Computed values

We ran DFT-r2SCAN on an O atom (bonded to 2 In and 2 Ga; 2.43 Å from the defect) at interstitial H (charge +1; as a hydroxyl; nearest metals Zn at 2.2 Å, Ga at 2.3 Å, In at 2.4 Å, In at 2.6 Å and Zn at 2.7 Å) in InGaZnO4 in the amorphous phase (remark: not checked against measurements; a learned potential made the glass; without the cell's charged background, about 0.2 eV higher per unit of positive charge; with the core hole its sign may differ) and found that its initial-state chemical shift of the O 1s binding energy from its mean in the defect-free film is 0.68 eV and its initial-state ΔBE(O 1s) vs. the same atom without the defect is 0.06 eV.